Simulation summary

Calculations on Cl6MgSbTl in P312, No. 149 with rMS-RPBEl (remark: doubtful) yield a directionally averaged hole effective mass (harmonic mean) of 3.889 m_e.

With LAK, we obtain for AlN3ScY in P3m1, No. 156 a directionally averaged hole effective mass (harmonic mean) of 0.449 m_e.

With DFT (PBEsol), we obtain for Ge2MgO5 in Cmcm, No. 63 (remark: doubtful) a directionally averaged hole effective mass (harmonic mean) of 2.143 m_e.

Calculations on InAl5As4Sb2 in P3m1 with hybrid DFT (HSE06) (remark: doubtful: the gap is so narrow that the bands may be inverted) yield a directionally averaged hole effective mass (harmonic mean) of 0.228 m_e.

Calculations on S2TeY2 in P-3m1, No. 164 with TASK yield a directionally averaged hole effective mass (harmonic mean) of 0.452 m_e.

Calculations on Bi2SSb2SeTe4 in P2/m, No. 10 with r2SCAN+D3(BJ) yield a directionally averaged hole effective mass (harmonic mean) of 0.140 m_e, a highest zone-center phonon frequency of the computed cell of 186.9 cm⁻¹ and a formation energy referenced to the P2/m phases of BiSbSeTe2 and BiSbSTe2 of 3.957 meV/atom.

Calculations on Ag2AuCl6Cs3 in C2/m, No. 12 with hybrid DFT (HSE06) (remark: doubtful) yield a directionally averaged hole effective mass (harmonic mean) of 3.643 m_e.

Calculations on Ca4Mg2STe5 in C2/m, No. 12 with DFT (r2SCAN) yield a directionally averaged hole effective mass (harmonic mean) of 0.422 m_e and a highest zone-center phonon frequency of the computed cell of 253.3 cm⁻¹.

With r2SCAN+D3(BJ), we obtain for AgAuK2S2 in C2/m, No. 12 (remark: doubtful) a directionally averaged hole effective mass (harmonic mean) of 0.435 m_e.

Calculations on AlNaO6Pb2 in R3, No. 146 with TASK (remark: doubtful) yield a directionally averaged hole effective mass (harmonic mean) of 3.650 m_e.

Calculations on AsB6P2Sb3 in P3m1, No. 156 with DFT (r2SCAN) yield a directionally averaged hole effective mass (harmonic mean) of 0.258 m_e.

Calculations on Ba2O9SrTi3 in P3m1, No. 156 with OFR2 (remark: doubtful) yield a directionally averaged hole effective mass (harmonic mean) of 1.195 m_e.

Calculations on Br4ClGa2I in P1, No. 1 with rev-vdW-DF2 yield a directionally averaged hole effective mass (harmonic mean) of 1.166 m_e.

With DFT (r2SCAN), we obtain for Ag2BrCl3CsRb in Cm, No. 8 a directionally averaged hole effective mass (harmonic mean) of 1.730 m_e.

Calculations on Ga2AlPAs2 in Imm2 with DFT-LDA yield a directionally averaged hole effective mass (harmonic mean) of 0.158 m_e.

With LMBJ, we obtain for LuO4Sb in Cmmm, No. 65 (remark: doubtful) a directionally averaged hole effective mass (harmonic mean) of 2.246 m_e.

With hybrid DFT (HSE06), we obtain for Li2SeSnTe3Zn in Cm, No. 8 (remark: doubtful) a directionally averaged hole effective mass (harmonic mean) of 0.402 m_e.

Calculations on AsCsP2Zn4 in P4/mmm, No. 123 with MGGAC yield a directionally averaged hole effective mass (harmonic mean) of 0.411 m_e.

With DFT (r2SCAN), we obtain for AgI6LaLi2 in P-3m1, No. 164 (remark: doubtful) a directionally averaged hole effective mass (harmonic mean) of 2.174 m_e.

With HISS, we obtain for GeIn4S2Sn in I-4, No. 82 a directionally averaged hole effective mass (harmonic mean) of 0.954 m_e and a formation energy referenced to the I-42d phases of In2SnS and In2GeS of 7.600 meV/atom.

With DFT (r2SCAN), we obtain for CsNaS in R-3m, No. 166 (remark: doubtful) a directionally averaged hole effective mass (harmonic mean) of 4.318 m_e.

Calculations on In2Te5 in I4/m with DFT (r2SCAN) yield a directionally averaged hole effective mass (harmonic mean) of 0.521 m_e, a GH of 14.09 GPa, an E_Hill of 33.01 GPa, a C11 of 35.76 GPa, a C12 of -0.43 GPa and a C13 of 8.03 GPa.

With DFT (r2SCAN), we obtain for BeSSeTeZn2 in Cm, No. 8 a directionally averaged hole effective mass (harmonic mean) of 0.347 m_e, a highest zone-center phonon frequency of the computed cell of 528.0 cm⁻¹ and a formation energy referenced to the P3m1 phases of BeZn2SeTe2 and BeZn2SeS2 of 19.33 meV/atom.

Calculations on Cl2FLu in C2/c, No. 15 with DFT (PBEsol) (remark: doubtful) yield a directionally averaged hole effective mass (harmonic mean) of 1.419 m_e.

With DFT (r2SCAN), we obtain for Br4Cs2HfI2 in I4/mmm, No. 139 (remark: doubtful) a directionally averaged hole effective mass (harmonic mean) of 1.106 m_e.

Calculations on CdMg4S4Se in R3m, No. 160 with DFT (PBEsol) yield a directionally averaged hole effective mass (harmonic mean) of 0.454 m_e.

Calculations on AlC2O6Rb in R-3, No. 148 with hybrid DFT (HSE06) (remark: doubtful) yield a directionally averaged hole effective mass (harmonic mean) of 4.273 m_e.

With DFT (PBEsol), we obtain for F6Fr3Lu in I4/m, No. 87 (remark: doubtful: two programs disagree under PBEsol) a directionally averaged hole effective mass (harmonic mean) of 3.171 m_e.

With WC, we obtain for Al3PAsSb in P3m1 a directionally averaged hole effective mass (harmonic mean) of 0.244 m_e.

Calculations on AlN2Y in P3m1, No. 156 with DFT (PBEsol) yield a directionally averaged hole effective mass (harmonic mean) of 1.895 m_e, a GH of 42.51 GPa, an E_Hill of 115.7 GPa, a C11 of 200.0 GPa and a C12 of 92.72 GPa.

Calculations on Al2NP in Pmc21 with HLE17 yield a directionally averaged hole effective mass (harmonic mean) of 0.553 m_e.

Calculations on chalcopyrite Sb2SiZn with hybrid DFT (HSE06) yield a directionally averaged hole effective mass (harmonic mean) of 0.147 m_e.